ωB97M-V//ωB97X-D3(BJ) gives the gas-phase dissociative electron attachment e⁻ + GeMe2(NMe2) → GeMe(NMe2)⁻ + CH3 (remark: not checked against measurements) a thermochemical threshold energy at 0 K of 1.39 eV. B2GP-PLYP-D3(BJ)//ωB97X-D3(BJ) predicts that electron ionization of gaseous Sb(OH)2 with neutral loss of Sb(OH) to leave OH⁺ and 2 free electrons (remark: not checked against measurements) has a thermochemical threshold energy at 0 K of 16.31 eV. B2GP-PLYP-D3(BJ)//ωB97X-D3(BJ) predicts that the gas-phase ion-pair formation e⁻ + BMe3 → BMe2⁺ + CH3⁻ + e⁻ (remark: not checked against measurements) has a thermochemical threshold energy at 0 K of 10.36 eV. r²SCAN-D4//ωB97X-D3(BJ) predicts that Cl⁻ production by DEA to gas-phase Sc(SiH3)Cl2 with Sc(SiH3)Cl as the neutral fragment (remark: not checked against measurements) has a thermochemical threshold energy at 0 K of 1.79 eV. PBE0-D3(BJ)//ωB97X-D3(BJ) gives the gas-phase dissociative ionization e⁻ + As(NMe2)3 → As(NMe2)2 + NMe2⁺ + 2 e⁻ (remark: not checked against measurements; a ground state's spin is unsure; the ion is taken intact, though it has a lower isomer) a thermochemical threshold energy at 0 K of 10.99 eV. r²SCAN-D4//ωB97X-D3(BJ) gives the gas-phase DEA reaction GaH2 + e⁻ → GaH⁻ + H (remark: not checked against measurements) a thermochemical threshold energy at 0 K of 1.54 eV. PBE0-D3(BJ)//ωB97X-D3(BJ) gives the gas-phase dissociative electron attachment e⁻ + P2 → P⁻ + P (parent molecule: diphosphorus) (remark: not checked against measurements) a thermochemical threshold energy at 0 K of 4.04 eV. r²SCAN-D4//ωB97X-D3(BJ) predicts that the gas-phase DI channel e⁻ + HfCl2(NH2)2 → 2e⁻ + HfCl(NH2)2⁺ + Cl (remark: not checked against measurements) has a thermochemical threshold energy at 0 K of 11.83 eV. ωB97M-V//ωB97X-D3(BJ) gives electron ionization of gaseous CuCl(PH3) with neutral loss of CuCl to leave PH3⁺ and 2 free electrons (remark: not checked against measurements) a thermochemical threshold energy at 0 K of 11.48 eV. r²SCAN-D4//ωB97X-D3(BJ) predicts that the gas-phase dissociative ionization e⁻ + SnMe3(NH2) → SnMe3 + NH2⁺ + 2 e⁻ (remark: not checked against measurements) has a thermochemical threshold energy at 0 K of 14.15 eV. ωB97M-V//ωB97X-D3(BJ) gives the gas-phase ion-pair formation e⁻ + W(C6H6) → W⁻ + C6H6⁺ + e⁻ (remark: not checked against measurements; a ground state's spin is unsure) a thermochemical threshold energy at 0 K of 9.97 eV. PBE0-D3(BJ)//ωB97X-D3(BJ) predicts that the gas-phase ion-pair formation e⁻ + Si(vinyl)3 → Si(vinyl)2⁺ + C2H3⁻ + e⁻ (remark: not checked against measurements) has a thermochemical threshold energy at 0 K of 10.10 eV. CCSD(T)//ωB97X-D3(BJ) predicts that the reaction YI2(g) + e⁻ → YI⁺(g) + I⁻(g) + e⁻ (remark: not checked against measurements) has a thermochemical threshold energy at 0 K of 7.01 eV. ωB97M-V//ωB97X-D3(BJ) gives the reaction TiI3(g) + e⁻ → TiI2⁺(g) + I⁻(g) + e⁻ (remark: not checked against measurements) a thermochemical threshold energy at 0 K of 7.74 eV. PBE0-D3(BJ)//ωB97X-D3(BJ) gives the gas-phase DI channel e⁻ + CH2FCHF2 → 2e⁻ + CHF2CHF⁺ + H (parent molecule: 1,1,2-trifluoroethane) a thermochemical threshold energy at 0 K of 13.44 eV. PBE0-D3(BJ)//ωB97X-D3(BJ) gives the gas-phase dissociative ionization e⁻ + Re(NMe2) → Re + NMe2⁺ + 2 e⁻ (remark: not checked against measurements; a ground state's spin is unsure; the ion is taken intact, though it has a lower isomer) a thermochemical threshold energy at 0 K of 10.99 eV.